Calculated properties

Within hybrid DFT (HSE06), the (0001) surface of Ni3Fe (P63/mmc) (8.0 Å film) (remark: doubtful: the result may have an error that comes from the set-up or the analysis) is found to have an E_vac − E_F of 4.71 eV.